Calculations on iridium on the aluminum site in AlSb [F$\bar{4}$3m] (optimal growth conditions for doping, Ir at -1.59 eV and Al at -0.48 eV on a chemical-potential scale where the pure elements are 0) with r2SCAN+rVV10 with HSE06 band edges (remark: not checked against measurements) yield a defect formation energy of the +2 charge state for E$_F$ at the valence band edge of 2.90 eV, a defect formation energy of the +1 charge state for E$_F$ at the valence band edge of 3.07 eV, a defect formation energy of the 0 charge state for E$_F$ at the valence band edge of 3.71 eV, a defect formation energy of the -1 charge state for E$_F$ at the valence band edge of 4.75 eV, a defect formation energy of the -2 charge state for E$_F$ at the valence band edge of 6.21 eV and a defect formation energy of the -3 charge state for E$_F$ at the valence band edge of 8.44 eV.
Calculations on ordered Ru-for-Cu substitution (1 per 16 Cu sites) in Cu [Fm$\bar{3}$m] (Cu$_{15}$Ru (neutral, Im-3m), loaded in tension along [110] with the transverse and shear stresses relaxed) with r2SCAN (remark: not checked against measurements; run without spin, though a magnetic state lies lower at the highest stress; earlier instabilities weren't tested) yield a tensile σ$_{ideal}$ (first true-stress peak) of 5.20 GPa, an engineering tensile strain at peak stress of 6.8 % and a change in ideal tensile strength relative to the pure host of -4.2 %.
With rev-vdW-DF2 with HSE06 band edges, we obtain for Ir on Al's site in GaAl3P4 [P-43m] (an ordered alloy, with the pure elements as reservoirs) (remark: not checked against measurements) a ΔH$_f$ (E$_F$ = E$_{VBM}$ + E$_g$/2) of 2.61 eV and a favored charge state for the Fermi level at the gap center of 0.00 e.
Calculations on the band of the Hf-Cl stretch of Cl bonded to Hf (mixed with the motion of the slab's own bonds; the lower in wavenumber of 2 such; 2 modes per cell) at the reacting site after the step HfCl4 → HfCl3* + Cl* on Si(100)-p(2×2) (clean, buckled dimers) (simulation cell of 1.2 nm²) with rev-vdW-DF2 (remark: not checked against measurements; the product may have lower forms; less sure, as it couples to atoms that were held) yield a per-cell infrared absorption intensity for light polarized normal to the surface of 3.0 km/mol.
With HISS, we obtain for vanadium on the gallium site in monoclinic Ga$_2$O$_3$ (Ga site with 4 O ligands, mean bond length 1.84 Å, net spin moment 0 μB when the charge is +2 and 1 μB when it is +1, metastable geometry at charge +1) a configuration-coordinate difference ΔQ between the q = +2 and q = +1 equilibrium geometries of 2.08 amu^½ Å and a maximum displacement of any atom between the q = +2 and q = +1 geometries of 0.17 Å.
Calculations on substitutional technetium in cubic diamond (C) (total magnetic moment 2 μB for q = +1 and 1 μB for q = 0) with HISS yield a configuration-coordinate difference ΔQ between the q = +1 and q = 0 equilibrium geometries of 0.18 amu^½ Å and a maximum displacement of any atom between the q = +1 and q = 0 geometries of 0.01 Å.
With PBEsol ΔSCF on HSE06 geometries, we obtain for an O atom (bonded to 4 Hf at 2.11 to 2.33 Å; 1.9 Å into the amorphous HfO2 from the SiO2/HfO2 interface nearest the channel's upper face) in a stack of HfO$_2$/SiO$_2$ gate stack on Si$_{0.5}$Ge$_{0.5}$(001) biaxially strained to Si (remark: atoms' shifts narrowly missed their lab check; one small model of the interface; the alloy is an ordered stand-in; a final state kept from drawing electrons into an empty level; includes this model's interface dipole) an O 1s BE shift (vs. mean line inside the a-SiO$_2$ on top of the channel) of -1.20 eV, an initial-state part of ΔE$_B$(O 1s) w.r.t. the mean E$_B$ of interior sites in the amorphous SiO$_2$ atop the channel of 0.05 eV and a screening contribution to the O 1s binding-energy shift, referenced to the average inside the amorphous SiO$_2$ on top of the channel of -1.25 eV.
With r2SCAN + transition-state theory with a kT/h prefactor, we obtain for near-interface V_O, SiO$_2$ on Si-strained Si$_{0.5}$Ge$_{0.5}$(001) (5.7 Å into the amorphous SiO2 from interface 1, total charge 0, reaction: Si-Si + H2 → Si-H + H-Si) (remark: one path at one site in one model; the reactants have a lower arrangement; not checked against measurements) a log10 k$_f$ (k$_f$ in s⁻¹, ZPE-corrected) at 125 °C of -7.8 and a log10 k$_f$ (k$_f$ in s⁻¹, ZPE-corrected) at 400 °C of 0.9.
With r2SCAN molecular dynamics, we obtain for the recoil ejection of HfCl from the surface of Cl-substituted a-HfO$_2$ that started with 6.7 OH per nm², with 6.7 Cl per nm² replacing OH (outward-normal kick to the whole HfCl group incl. shared ligands, 3 Hf-O, 3 Hf-Cl and 1 Cl-Hf bonds to the surface, Hf 3.66 Å below the highest atom, 1.19 nm² cell, 0 K) (remark: not checked against measurements; may be off, as the trajectory didn't conserve energy well; a learned potential made the glass) an estimated outward kinetic energy of the ejected HfCl$_4$ after a recoil of 15.38 eV of 0.62 eV.
Calculations on the aqueous oxidation of the Si-Si bond of SiF3-SiH2CH3 (a cluster model of carbon-doped silicon) by H2O2 (3 additional explicit water molecules, 1 M etchant, stepwise oxidation) with r2SCAN-D4/SMD//B3LYP-D4 (remark: this method missed its lab check; in ωB97M-V/SMD it lies below a neighboring minimum, so is no barrier from that side) yield a ΔG$_{TS1}$ referenced to the separate reactants (Si–O bond making and H transfer, T = 25 °C) of 22.3 kJ/mol.
Calculations on RuCl2(CO)3(a) → RuCl2(CO)2(a) + CO(a) on boron-precovered ruthenium (0001) at 23.6 B nm⁻² (periodic surface cell of 1.02 square nanometres) with harmonic transition-state theory on RPBE//rev-vdW-DF2 (remark: the surface itself rearranges; the layer has a lower arrangement that the search missed; the barrier may be too high, as the path starts above the reactants' lowest state; the saddle has no imaginary mode on a rigid slab; the search may have missed a lower arrangement of the layer; a lower path, on which other bonds change too, may exist; may be too fast, as any rise to the separated fragments isn't counted) yield a log₁₀ of the forward rate constant k$_f$ (s⁻¹) at 200 °C of 3.1, a log₁₀ of the forward rate constant k$_f$ (s⁻¹) at 300 °C of 4.7 and a log₁₀ of the forward rate constant k$_f$ (s⁻¹) at 400 °C of 5.8.
With HISS, we obtain for a •N≡Al2Ga dangling bond with an added F, near the interface of Si$_3$N$_4$ on polar-face Al$_{0.25}$Ga$_{0.75}$N (at a depth of 1.0 Å in Al$_{0.25}$Ga$_{0.75}$N, measured from interface 2 between its N face (000$\bar{1}$) and Si$_3$N$_4$) (remark: one site in one model; a lower structure may be missing; the passivant doesn't stay bonded at the defect; the defect moves or rebonds away from this site; a nearby site is lower; a lower state of another sort isn't counted; its depth differs with its charge; the same calculation in HSE06 missed its lab check) a 0/-1 CTL relative to the Al$_{0.25}$Ga$_{0.75}$N VBM of 1.65 eV.
Calculations on a Ga atom (bonded to 4 O at 1.82 to 1.90 Å) (the lower in coupling of 2 such) in amorphous InGaZnO_x (In/Ga/Zn molar ratio 2/1/3) (melt-quench model no. 7, without defects) with HSE06 on r2SCAN geometries (remark: such values missed their lab check; a learned potential made the glass) yield a quadrupole interaction constant C_Q of the ⁷¹Ga nucleus of -15.0 MHz.
Calculations on the recoil ejection of ZnF from the surface of reconstructed amorphous InGaZnO$_4$ with OH, plus 5.2 HF per nm² (ZnF (bridging ligands included) given a 10.98 eV kick normal to and out of the surface, 3 Zn-O, 1 Zn-F and 1 F-Zn bonds to the surface, Zn lying 3.80 Å below the top atom, 1.16 nm² lateral cell, 0 K, one MD run, desorbing fragment = kicked atoms with retained ligands, minus any that broke loose) with r2SCAN molecular dynamics (remark: may be off, as the trajectory didn't conserve energy well; a learned potential made the glass) yield a M$_{frag}$ (atomic spheres) at 10.3 fs of 0.00 μB, a M$_{frag}$ (atomic spheres) at 22.3 fs of 0.00 μB, a M$_{frag}$ (atomic spheres) at 34.3 fs of 0.00 μB, a M$_{frag}$ (atomic spheres) at 48.05 fs of 0.00 μB, a M$_{frag}$ (atomic spheres) at 64.29 fs of 0.00 μB and a M$_{frag}$ (atomic spheres) at 80.79 fs of 0.00 μB.
With unimolecular rate theory on PBE0-D3(BJ), we obtain for gaseous CH2CNCCH (partial pressure 10 Pa in 100 Pa of N$_2$) (remark: the same calculation in ωB97M-V missed its lab check on main-group rates; faster routes may be missing) a log10(k$_{max}$ / s⁻¹) for total one-step unimolecular decomposition at 100 °C, with k$_{max}$ an upper bound of -34.5, a log10(k$_{max}$ / s⁻¹) for total one-step unimolecular decomposition at 200 °C, with k$_{max}$ an upper bound of -23.4, a log10(k$_{max}$ / s⁻¹) for total one-step unimolecular decomposition at 300 °C, with k$_{max}$ an upper bound of -16.2, a log10(k$_{max}$ / s⁻¹) for total one-step unimolecular decomposition at 400 °C, with k$_{max}$ an upper bound of -11.2 and a temperature for an upper-limit total one-step unimolecular decomposition rate of 0.01 s⁻¹ of 755 °C.
With HSE06, we obtain for arsenic on the silicon site next to beryllium on the silicon site in 4H-SiC (4H polytype, charge 0, spin 1/2, on the hexagonal site of Si and the quasi-cubic site of Si, about C1 symmetry, nucleus: C with 1 Be at 1.82 Å and 3 Si at 1.84 to 1.86 Å, 3.2 Å from the atom with the most spin) a smallest-magnitude principal value of the ¹³C hyperfine tensor of 5.00 MHz, a principal ¹³C hyperfine coupling constant of intermediate magnitude of 5.17 MHz, an A(¹³C) principal value (largest in magnitude) of 23.0 MHz and a core-polarization contribution to the ¹³C isotropic hyperfine coupling constant of -6.38 MHz.
With r2SCAN+rVV10, we obtain for the removal of one surface atom as H2O(g) on hydroxylated α-Al2O3(1-102), with 4.1 terminal OH and 4.1 bridging OH per nm², after adsorbing 3.3 HF per nm² (cell area 1.22 nm²) (remark: not checked against measurements; an upper bound; the starting surface has a lower form) a removal energy at the easiest site found, with any ligands taken from the surface of 1.78 eV.
Calculations on zirconium on the silicon site next to a silicon vacancy defect in quartz (SiO$_2$) [P3$_2$21] (total magnetic moment 0 μB for q = 0 and 1 μB for q = -1) with HSE06 (remark: a lower electronic state was found; the carrier changes its orbital on the way; one vibration describes it poorly; such barriers missed their lab check, and real ones can be far lower) yield a ΔE$_b$ for e⁻ capture (Marcus), initial charge state 0 of 0.15 eV, a classical hole capture barrier at charge -1 from the configuration coordinate diagram of 0.00 eV and a Marcus-theory energy barrier to hole capture, initial charge -1 of 0.09 eV.
With RPBE ΔSCF on r2SCAN+rVV10 geometries, we obtain for a C atom (in C2H5Ga; bonded to 3 H and C) of reacted GaEt3 (split into C2H5Ga (on Ta), C2H5 (on Ta), C2H4 (on Ta) and H (on Ta)) on clean Ta(110) surface (adsorbed at an areal density of 0.81/nm²) (remark: its lab check passed, but had no case like this; other products may be lower; the hole is probably overscreened in this small cell; a charge-transfer final state, so the main line may lie higher) a C 1s BE (vs. E$_F$, one-point calibration to experiment) of 284.95 eV.
Calculations on Rh(acac)(CO)$_2$* on Rh(211) with 5.6 Al per nm² preadsorbed (1.78 nm² cell, acac: acetylacetonate) with optB88-vdW//rev-vdW-DF2 (remark: the same calculation in rev-vdW-DF2 missed its lab check on clean surfaces; it may split as it lands) yield an adsorbate binding energy (negative = attractive) of -5.54 eV.
With DD-PBE0 on r2SCAN+rVV10 geometries, we obtain for gadolinium-doped TiO$_2$ anatase with interstitial hydrogen (1 Gd in place of Ti and 1 H_int in 16 formula units) (most stable configuration found, stress-free, Pm symmetry) (remark: not checked against measurements; 4f levels left out) a computed band gap of 3.6 eV.
Calculations on bcc Mo symmetric tilt Σ9 (114)/[1$\bar{1}$0] GB with Li solute (one solute per 0.84 nm² of boundary area) with RPBE (remark: the same calculation in r2SCAN missed its lab check) yield a solute binding energy at the most stable site relative to a substitutional site in bulk Mo, negative if bound of -0.61 eV.
With r2SCAN, we obtain for fluorine on the oxygen site next to a hafnium vacancy defect in hafnon (HfSiO$_4$) (charge -3, atom: F with 1 Si at 1.62 Å and 1 Hf at 2.40 Å, part of the defect) a ground-state q$_{Bader}$(F) of -0.84 e.
With r2SCAN+rVV10, we obtain for a single Ru atom adsorbed at the B step edge (triangular microfacet) of Pd(111) (remark: this method missed its lab check on barriers; the adatom is metastable, as it's lower once it enters or rearranges the surface; the slab's magnetism may be an artefact) a terrace migration energy for hopping, upper terrace of 0.103 eV, a migration barrier along the step bottom, by hopping of 0.570 eV, a step-descent barrier by hopping, from the upper step edge of 0.641 eV, a saddle-point energy for hopping down the step relative to the terrace-diffusion saddle point of 0.787 eV, a descent saddle-point energy for the exchange mechanism, relative to the upper-edge adsorption site of 0.006 eV and an ESB for descent by exchange (descent transition state relative to terrace transition state) of 0.151 eV.
Calculations on manganese on the gallium site next to phosphorus on the nitrogen site in wurtzite GaN (charge 0, spin 2, about C3v symmetry, nucleus: Mn with 3 N at 1.99 Å and 1 P at 2.24 Å, part of the defect and with the most spin) with DD-PBE0 on HSE06 geometries (remark: not checked against measurements) yield a ⁵⁵Mn NQCC (eQV_zz/h) of 130 MHz.
Calculations on O_i close to the Ge(001)–Al$_2$O$_3$ boundary (6.3 Å into the amorphous Al2O3 from interface 2, the lower (001) face of Ge against Al2O3, bonded to 1 Al + 1 O at charge 0, Fermi level at the VBM of Ge, against O2 molecules) with HSE06 (remark: one site in one model; not checked against measurements) yield a formation energy (q = 0) of 1.68 eV.
With HISS, we obtain for a titanium vacancy defect in tetragonal SrTiO$_3$ [I4/mcm] (spin magnetic moments of 1 and 0 μB in charge states -1 and -2, respectively, metastable in charge state -2) (remark: one charge is never the lowest (negative U); depends on the cell's size; may include a distortion of the host itself; such barriers missed their lab check, and real ones can be far lower) a classical electron trapping barrier from configuration-coordinate potential energy curves, defect charge -1 before capture of 0.00 eV, a ΔE$_b$ for e⁻ capture (Marcus), initial charge state -1 of 0.01 eV, a classical hole capture barrier at charge -2 from the configuration coordinate diagram of 0.11 eV and a Marcus-theory energy barrier to hole capture, initial charge -2 of 0.08 eV.
With HISS, we obtain for a Si dangling bond (backed by three Si, a centre of the Pb family) with P in place of the Si near the interface of SiO$_2$ on pseudomorphic Si$_{0.75}$Ge$_{0.25}$(110) with the in-plane lattice constant of Si (0.8 Å deep in Si$_{0.75}$Ge$_{0.25}$, measured from interface 2) (remark: one site in one model; shallow levels aren't counted) a stable charge from the valence band maximum to the conduction band minimum of Si$_{0.75}$Ge$_{0.25}$ of 0.00 e.
With HSE06 on r2SCAN+rVV10 geometries, we obtain for (In, Cl)-codoped TiO$_2$ in the α-PbO$_2$ structure (1 In_Ti + 1 Cl_O in 16 f.u.) (most favorable arrangement found, no external stress) (remark: the same calculation in r2SCAN+rVV10 missed its lab check; the rutile cell can't hold a distortion that may lower it; these methods wrongly put other TiO2 phases below rutile; the α-PbO2-type cell's phonons weren't tested) an energy relative to rutile of 13.7 meV per formula unit.
Calculations on a Zn atom (bonded to 4 O; 2.44 Å from the defect) at an O vacancy holding one H (charge -1; as H on metal; the missing O was bonded to 1 Ga and 2 Zn; nearest metals Zn at 1.5 Å, Ga at 1.6 Å, Zn at 1.9 Å, Ga at 3.2 Å and Zn at 3.2 Å) in non-crystalline Ga-Zn oxide of metal composition Ga:Zn = 1:2 with r2SCAN (remark: such values missed their lab check; a learned potential made the glass; metals trap two of the electrons, and in HSE06 such forms are almost never as stable as charge +1) yield a ⁶⁷Zn quadrupolar coupling constant C_Q of 20.3 MHz and an asymmetry parameter of the nuclear quadrupole interaction of 0.45.
Calculations on Mg migration by the vacancy mechanism in IrSi [Pnma] (on Si's site, paired with a vacancy of Si, axes b < a < c) with r2SCAN (remark: not checked against measurements) yield an impurity–vacancy binding energy (positive if attractive) of 0.33 eV.
Calculations on Os on Ga's site in zinc-blende GaAs [F-43m] (net spin 1 μB at charge 0 and 2 μB at charge -1) with r2SCAN (remark: the spin is unsure; one charge would lose its carrier to a band) yield a configuration-coordinate difference ΔQ between the q = 0 and q = -1 equilibrium geometries of 2.45 amu^½ Å and a maximum displacement of any atom between the q = 0 and q = -1 geometries of 0.09 Å.